crystal	space group	theory	result
CaCN2	#62	HSE06	calculated minimum vertical gap between the valence and conduction bands 5.53 eV; calculated E_g (with SOC) 5.39 eV
Cs2GeI2Br2	I4/mmm	HSE06	calculated minimum vertical gap between the valence and conduction bands 1.31 eV; calculated E_g (with SOC) 1.17 eV; calculated lowest direct energy gap with spin–orbit effects 1.17 eV